Task: estimate the transition-state theory on rev-vdW-DF2//r2SCAN+rVV10 (no better than guessing on published processes) result for the initial uptake of triethylaluminium after the inhibitor aniline (100 Pa; a layer with a one-molecule gap in each cell wherever it stays) on clean Mo(110) vs. amorphous SiO2 with 4.1 OH/nm² (precursor at 10 Pa) (remark: this method missed its lab check on sticking probabilities; first steps on ideal surfaces, not a film's selectivity; one patch of a glass that a learned potential made; the slab has a lower form; this approach missed its lab check on selectivity; uptake on Mo(110) may be too high).
Answer: log10 of the uptake rate on Mo(110) over that on SiO2 (150 °C) 0.0